compound, functional, remark, result
BaTiF₆(112̄0) [R3̄m]/CdAs₂(100) [I4₁22] interface, r2SCAN+rVV10, -, work of interfacial separation 0.24 J m-2; shortest distance across the interface 2.43 angstrom; interface dipole Δ -0.08 eV
Ge(111) with a TaNi₂ overlayer, r2SCAN, -, interfacial energy γ 0.67 J m-2
"crystalline TiZrN₂ electrode on ZrO₂, with 2 interfacial O atoms per nm²", r2SCAN, a learned potential made the glass, "Φm,vac (separated metal slab) 4.848 eV; ideal work of separation with unrelaxed surfaces 4.127 J m-2"
CoPt(001) [P4/mmm]/SiTe₂(011̄1) [P3̄m1] interface, r2SCAN+rVV10, -, work of interfacial separation 2.78 J m-2; shortest distance across the interface 2.25 angstrom; work function of CoPt minus that of SiTe₂ -0.86 eV
MgS0.3125Se0.6875/Hg0.4375Zn0.5625Se0.8125Te0.1875 on InP(001), HSE06 + SOC, -, CBO (Hg₀.₄₃₇₅Zn₀.₅₆₂₅Se₀.₈₁₂₅Te₀.₁₈₇₅ relative to MgS₀.₃₁₂₅Se₀.₆₈₇₅) -1.453 eV; VBO (MgS₀.₃₁₂₅Se₀.₆₈₇₅ relative to Hg₀.₄₃₇₅Zn₀.₅₆₂₅Se₀.₈₁₂₅Te₀.₁₈₇₅) -1.356 eV; calculated band gap of MgS₀.₃₁₂₅Se₀.₆₈₇₅ 3.653 eV; calculated band gap of Hg₀.₄₃₇₅Zn₀.₅₆₂₅Se₀.₈₁₂₅Te₀.₁₈₇₅ 0.844 eV
Ir(001) on top of lithiophosphate-structured Li₃PO₄(010), r2SCAN+rVV10 with HSE06 band edges, -, ΦBn 4.17 eV
Nb₂O₅(001) [C2/c]/Ca₂ZnN₂(110) [I4/mmm] interface, r2SCAN+rVV10, -, work of interfacial separation 1.74 J m-2; shortest distance across the interface 1.98 angstrom; interface dipole Δ 2.20 eV
Ni(001) on top of C(0001) (graphite type), r2SCAN+rVV10, -, interfacial separation 1.99 angstrom